Task: estimate the DFT-PBEsol result for a nanosheet of titanium tin sulfide TiSnS4.
Answer: density of states N(E) averaged over approximately EF ± 0.2 eV 0.130 states/eV per atom

Task: estimate the DFT-PBE result for YbH2 in Pnma (-2% uniaxial strain along [100]).
Answer: computed electronic band gap 0.22 eV